Computed values

| crystal | space group | theory | result |
|---|---|---|---|
| Hf2TaSe4Te2 | P3m1 | LDA (VWN) | average DOS within approximately ±0.2 eV of the Fermi level 0.396 states/eV per atom |
| KCuS | P-6m2 | DFT-LDA | bulk elastic modulus 55 GPa |
| tetragonal ScTi2PtN | I4/mcm | rSCAN | V/N 14 Å3/atom |
| rhombohedral RbZnCdBO3Cl2 | R3 | vdW-DF3-opt1 | V/N 23 Å3/atom |